## cubic CdS(1 1 0) surface (F-43m), 8.2 Å film
HSE results
electron affinity: 3.87 eV
measured: CdS (P63mc): electron affinity = 4.5 eV (n-type)

## MgTiO3, sheet
GGA-PBEsol results
electron affinity: 1.67 eV